Simulation summary

HSE06@PBE run on ordered Ge1.5Si1.5N4 [P-6, #174], -1% uniaxial strain along [11-20] finished: calculated smallest direct gap = 4.807 eV
DFT-PBE run on VFeP [Pnma, #62] finished: largest spin moment on one atom = 0.000 μB